## ZrScN2 (No. 166)
r²SCAN results
product of bulk resistivity and electron mean free path: 10.6 10⁻¹⁶ Ω m²
ρ_0λ along the optimal transport axis: 10.6 10⁻¹⁶ Ω m²
worst-axis ρλ product: 10.7 10⁻¹⁶ Ω m²
majority-minus-minority spin polarisation of the current: 0.00 %

## Nb6SnO16 (No. 15)
r²SCAN results
bulk elastic modulus: 117 GPa

## Zr2Hf2CsN5 (No. 166), (0001) slab
r²SCAN results
surface energy per unit area: 1.19 J m⁻²

## Li13Zn11N12 (Pmm2), (032) surface
r²SCAN results
surface energy per unit area: 0.94 J m⁻²

## Zr4W3Mo3Si2 (P-6m2)
r²SCAN results
magnetic moment per atom: 0.00 μB per atom

## Nb2B (No. 140), (100) slab
r²SCAN results
vacuum work function: 4.16 eV

## NiZn2O4 (No. 91)
derived from HSE06, and from the study of doping limits (r2SCAN, against HSE06's band edges) results
width of the Fermi-level window between the doping limits: 0.90 eV

## TaSnGaO6 (No. 102)
HSE06 results
min[E_CB2(k) − E_CB1(k)] for k near the CBM (HSE06, up to 5 eV): 1.02 eV